Computed values

HSE12s run on ZrRh3Zn2 (P-3m1), Nb substituting for Zr, 1 in 6 finished: density of states within about 0.4 eV of the Fermi level = 0.275 states/eV per atom
GGA-PBEsol run on Zr3O (#182), Co replacing Zr, 1 of 18 replaced finished: density of states within about 0.4 eV of the Fermi level = 0.742 states/eV per atom, spin polarisation near the Fermi level = -2.00 %, net spin moment of the cell = 0.623 μB, largest spin moment on one atom = 0.693 μB
GGA-PBEsol run on La4SiAs2Se (#10), P replacing Si, 12.5% P substitution (remark: doubtful: the average over energy may be far from the value at the Fermi level itself, and can even change the other way) finished: density of states within about 0.4 eV of the Fermi level = 0.312 states/eV per atom
r²SCAN run on Ca2Pd4SnGe3 (C222), Ga substituting for Ge (4-fold site), 1 in 9 finished: density of states within about 0.4 eV of the Fermi level = 0.437 states/eV per atom
HSE06 run on Ti3ZnO (#63), neutral O vacancy, supercell of 30 atoms finished: density of states within about 0.4 eV of the Fermi level = 0.493 states/eV per atom
HSEsol run on La2VPt3Si4 (#115) finished: density of states within about 0.4 eV of the Fermi level = 0.341 states/eV per atom, spin polarisation near the Fermi level = -5.36 %, largest spin moment on one atom = 2.303 μB
vdW-DF run on Sr2CaLaIr (#123), neutral Ir vacancy, supercell of 30 atoms finished: density of states within about 0.4 eV of the Fermi level = 0.885 states/eV per atom
MS1 run on Ru2Rh2Co5 (Imm2) finished: density of states within about 0.4 eV of the Fermi level = 1.035 states/eV per atom, spin polarisation near the Fermi level = -3.20 %, largest spin moment on one atom = 1.921 μB
r²SCAN run on InGa3N2As2 (#35), neutral Ga vacancy (site 2 of 2), supercell of 32 atoms finished: density of states within about 0.4 eV of the Fermi level = 0.175 states/eV per atom
HISS run on CoPtNi6 (P-6m2), neutral H interstitial, 24-atom cell (remark: doubtful: the cells may be in different spin or electronic states, so their differences needn't come from the stated change) finished: density of states within about 0.4 eV of the Fermi level = 0.251 states/eV per atom, spin polarisation near the Fermi level = -18.08 %, net spin moment of the cell = 22.2 μB, largest spin moment on one atom = 2.345 μB
LDA run on Ti2C (#141), Pb replacing Ti, 1 of 16 replaced finished: density of states within about 0.4 eV of the Fermi level = 0.608 states/eV per atom
r²SCAN run on Au13Cu3 (#38), neutral Au vacancy (site 5 of 7), supercell of 32 atoms finished: density of states within about 0.4 eV of the Fermi level = 0.265 states/eV per atom
HSE06 run on Mg2Zr2Ti (I4/mmm), neutral Zr interstitial, 65-atom cell finished: density of states within about 0.4 eV of the Fermi level = 0.543 states/eV per atom
r2SCAN+SOC run on MgAg5Zn2 (#140), neutral Ag-on-Mg antisite defect, supercell of 32 atoms finished: density of states within about 0.4 eV of the Fermi level = 0.262 states/eV per atom
GGA-PBEsol run on ordered Ta0.5Nb0.5B (#123) finished: density of states within about 0.4 eV of the Fermi level = 0.210 states/eV per atom, energy of mixing from TaB and NbB in the Fm-3m structure = -1.732 meV/atom
GGA-PBEsol run on Fe5B2Si (#140), Mg replacing Si, 1 of 4 replaced (remark: doubtful: it relaxed to a cell whose proportions differ from the given one's by over 8%) finished: density of states within about 0.4 eV of the Fermi level = 0.885 states/eV per atom, spin polarisation near the Fermi level = -40.37 %, net spin moment of the cell = 31.77 μB, largest spin moment on one atom = 1.925 μB
r2SCAN+D3(BJ) run on VSn2Pt2Se10 (#164), neutral vanadium-on-Pt antisite defect, supercell of 45 atoms finished: density of states within about 0.4 eV of the Fermi level = 0.347 states/eV per atom, spin polarisation near the Fermi level = 56.74 %, net spin moment of the cell = 5.095 μB, largest spin moment on one atom = 1.762 μB
HSE06 run on Heusler TiCu2Al finished: density of states within about 0.4 eV of the Fermi level = 0.321 states/eV per atom
GGA-PBEsol run on Ba2ZnGa4Si3 (P-4m2), neutral Si vacancy (5-fold site), 30-atom cell finished: density of states within about 0.4 eV of the Fermi level = 0.361 states/eV per atom
r2SCAN+rVV10 run on MgTi (#129), Sn replacing Mg, 1 of 18 replaced finished: density of states within about 0.4 eV of the Fermi level = 0.659 states/eV per atom
HSE06 run on Ni2Ge (#194), Pb replacing Ge, 1 of 12 replaced finished: density of states within about 0.4 eV of the Fermi level = 0.393 states/eV per atom
N12 run on L12 TaCo3 (#221) finished: density of states within about 0.4 eV of the Fermi level = 1.069 states/eV per atom
TASK run on Ta2Ru3In (#123), neutral In-on-Ru antisite defect (next to 6 Ru and 8 Ta), supercell of 24 atoms finished: density of states within about 0.4 eV of the Fermi level = 0.728 states/eV per atom
v2-sregTM run on Sr2Pt2Al3 (#12) finished: density of states within about 0.4 eV of the Fermi level = 0.442 states/eV per atom